Task: estimate the HSE06 on r2SCAN geometries result for a Ga atom (bonded to 4 O at 1.78 to 1.92 Å) in low-density amorphous InGaZnO₄ (4.75 g/cm³) (defect-free, quenched sample 5) (remark: such values missed their lab check; a learned potential made the glass).
Answer: ⁷¹Ga quadrupolar coupling constant C_Q -22.5 MHz